According to PBEsol, a V_Ni⁰ center (next to 4 Fe, 6 Ni and 2 Pt) in tetragonal Fe3Pt2Ni7 (P4/mmm, #123) (48-site supercell) has a density of states within about 0.4 eV of the Fermi energy of 0.910 states/eV per atom, a DOS spin polarization near E_F of -53.10 %, a total spin moment m_s of the cell of 56.37 μB and a maximum site-projected spin moment of 3.043 μB.
According to PET-OMat-S (machine-learned potential), an In_Zn center in rhombohedral ordered Mg0.5Zn0.5Sc2O4 (R3m, #160) (1 out of 4) has a substitution energy of 0.11 eV.
At the r²SCAN+rVV10 level, a V_In⁰ center (7-fold site) in cubic Ni3In7 (Im-3m, #229) (40-site supercell) shows a density of states within about 0.4 eV of the Fermi energy of 0.342 states/eV per atom.
At the rev-vdW-DF2 level, a (100)-oriented surface of tetragonal TaRhCoZn (I-4m2, #119) (8.0 Å thick) (remark: doubtful: it includes the strain energy of another functional's geometry) shows a surface energy per unit area of 2.56 J m-2.